Zr (space group P6$_{3}$/mmc), I$_{2}$ stacking fault on (0001) by r²SCAN (remark: rough) -> dilatation normal to the fault plane 0.04 Å
Os (space group P6$_{3}$/mmc), I$_{2}$ stacking fault on (0001), 3% out-of-plane compression, with work against the resulting constant stress counted in the energy by r²SCAN (remark: rough) -> dilatation normal to the fault plane 0.08 Å
ZnS (space group F-43m), coherent twin boundary on (111), a rotation twin, with 2×10²⁰ free holes per cm³ by r²SCAN -> dilatation normal to the fault plane 0.011 Å
Si (space group P6$_{3}$/mmc), I$_{2}$ stacking fault on (0001) by r²SCAN -> dilatation normal to the fault plane -0.051 Å
SiC (space group F-43m), antiphase boundary on (110), after sliding sideways from the ideal structure, with 10×10²⁰ free holes per cm³ by r²SCAN -> dilatation normal to the fault plane 0.063 Å
GaSb (space group F-43m), antiphase boundary on (110), under 2% tensile biaxial strain in the plane by r²SCAN -> dilatation normal to the fault plane 0.019 Å
In1 N1 (space group P6$_{3}$mc), I$_{2}$ stacking fault on (0001), in-plane biaxial strain of −2% (negative = compressive) by r²SCAN -> dilatation normal to the fault plane 0.025 Å, −eΔφ across the fault, going toward the cation face (φ = electrostatic potential) -0.134 eV
ISF on (111) in a chemically disordered fcc Au$_{0.5}$Pd$_{0.5}$ alloy, no solute enrichment or depletion by r²SCAN (remark: rough) -> dilatation normal to the fault 0.05 Å